When HfSSe [P3m1] (-1.2% biaxial strain in the (0001) plane) is calculated with PBE+D3(BJ), the orientationally averaged effective hole mass (harmonic average) is 0.275 mₑ, the strain-induced change in total energy is 3.807 meV per atom and the avg. in-plane stress (+ = tension) is -1.944 GPa.
We ran GLLB-SC on HfSnS4 [P3m1] (remark: doubtful) and found that its orientationally averaged effective hole mass (harmonic average) is 1.040 mₑ.
When ordered Ga₀.₅Al₀.₅P₀.₃₇₅As₀.₆₂₅ [Pm, No. 6] (+1.6% uniaxial strain along [010], other dimensions held) is calculated with PBEsol, the orientationally averaged effective hole mass (harmonic average) is 0.226 mₑ, the strain-induced change in total energy is 2.389 meV per atom and the σ_uniaxial (tensile > 0) is 2.153 GPa.
When TaNS [C2/m, No. 12] is calculated with r2SCAN, the orientationally averaged effective hole mass (harmonic average) is 1.106 mₑ.
When MgS3 [P-421m] is calculated with WC, the orientationally averaged effective hole mass (harmonic average) is 0.619 mₑ, the second-order elastic constant C11 is 102.9 GPa, the second-order elastic constant C12 is 62.74 GPa, the second-order elastic constant C13 is -0.27 GPa and the second-order elastic constant C33 is 20.75 GPa.
When a freestanding sheet of potassium bismuth chloride (KBiCl₄) is calculated with r2SCAN, the orientationally averaged effective hole mass (harmonic average) is 4.702 mₑ.
When corundum-type In2O3 [R-3c] (-2.4% biaxial strain in the (0001) plane) is calculated with PBEsol (remark: doubtful), the orientationally averaged effective hole mass (harmonic average) is 1.278 mₑ and the strain-induced change in total energy is 15.03 meV per atom.
When Ba₃In₂O₃Se₃ [Imm2, No. 44] is calculated with PBEsol, the orientationally averaged effective hole mass (harmonic average) is 0.583 mₑ.
We ran revPBE+D3(BJ) on PbSiI₆ [C2, No. 5] and found that its orientationally averaged effective hole mass (harmonic average) is 0.861 mₑ.
When barium lead titanium oxide (BaPbTi₂O₆) [P4/mmm, No. 123] is calculated with WC (remark: doubtful), the orientationally averaged effective hole mass (harmonic average) is 1.496 mₑ.
When ordered Ga₀.₂Al₀.₈Sb [Imm2, No. 44] (+1% uniaxial strain along [010]) is calculated with PBEsol, the orientationally averaged effective hole mass (harmonic average) is 0.143 mₑ, the strain-induced change in total energy is 0.680 meV per atom and the σ_uniaxial (tensile > 0) is 0.760 GPa.
We ran PBEsol on SrIn2TiO6 [R32] (on the lattice of SrLa2TiO6) and found that its orientationally averaged effective hole mass (harmonic average) is 0.860 mₑ.
We ran r2SCAN+D3(BJ) on BeBrCl [Ima2] (+2% uniaxial strain along [001]) (remark: doubtful) and found that its orientationally averaged effective hole mass (harmonic average) is 3.282 mₑ.
When yttrium scandium gallium nitride (YScGaN₃) [P3m1, No. 156] (+1.5% biaxial strain in the (0001) plane) is calculated with PBE, the orientationally averaged effective hole mass (harmonic average) is 0.574 mₑ, the strain-induced change in total energy is 6.526 meV per atom and the avg. in-plane stress (+ = tension) is 5.791 GPa.
We ran PBE on ordered Mg₀.₅Cd₀.₅TiO₃ [R3, No. 146] (+1.2% uniaxial strain along [1-100]) and found that its orientationally averaged effective hole mass (harmonic average) is 1.562 mₑ, its strain-induced change in total energy is 0.971 meV per atom and its σ_uniaxial (tensile > 0) is 2.428 GPa.
When wurtzite GaAs (at 2 GPa) is calculated with PBE, the orientationally averaged effective hole mass (harmonic average) is 0.069 mₑ. Measurements on GaAs (F-43m) at ambient pressure find a hole mass of 0.51 m_e (density-of-states).